Computed values

compound	case	theory	remark	quadrupole coupling C_Q of ¹¹⁵In [MHz]	field-gradient asymmetry η
non-crystalline InGaZnO4	In atom (neighbours O at 2.06, 2.09, 2.12 and 2.22 Å; H at 1.82 Å; nearest metal In at 3.20 Å; 1.82 Å from the defect) at an O vacancy holding two H (charge 0; as one H on metal and a hydroxyl; the missing O was bonded to 3 In; nearest metals In at 2.0 Å, In at 2.1 Å, In at 2.3 Å, Zn at 3.0 Å and Zn at 3.2 Å)	r2SCAN meta-GGA	such values missed their lab check, which had only other elements; a learned potential made the glass; it may ionize in a larger cell; includes a lasting rearrangement of the glass	-102	0.69